Calculated properties

In3GaN3As in P3m1, (11-20) face, 8.9 Å thick film | revPBE+D3(BJ) (remark: doubtful: it includes the strain energy of another functional's geometry) | E_surf 0.78 J/m²
SiC in R3m, (11-20) face, 6.2 Å thick film | DFT (LDA) (remark: doubtful: it includes the strain energy of another functional's geometry) | E_surf 2.95 J/m²; vs measured: SiC (hexagonal, P63mc): mean surface energy 3 J/m²